PBEsol on r2SCAN+rVV10 geometries predicts that an unsupported orthorhombic TiO₂(001) film (α-PbO₂ type, Pbcn, 3 cation layers) (Miller indices referred to a 4.5 × 5.5 × 4.9 Å cell, clean surface) (remark: not checked against measurements) has a surface energy per unit area (mean of both faces) of 1.33 J/m2 and a magnitude of the vacuum-level offset between the two faces of 0.00 eV.
r2SCAN meta-GGA predicts that the P21/c monoclinic phase of ZrO₂ with Si dopants occupying 6.25% of cation sites (on a (111) polar-phase template at -2% epitaxial strain, in its own energetically favored orientation, one Zr₃₀Si₂O₆₄ quasirandom configuration) (remark: not checked against measurements; the monoclinic phase is strongly distorted) has a ⟨ε^S⟩, static relative permittivity of 22.0, a static permittivity normal to the film at fixed strain, with its long axis at about 55° to the film's normal, its twofold axis at about 55° to the film's normal and the normal within its acute angle of 20.2, an ε_∞ (mean) of 4.74, a lowest eigenvalue of the clamped static dielectric tensor of 16.7, an intermediate principal static dielectric constant at constant strain of 21.6 and a highest principal static relative permittivity at constant strain of 27.6.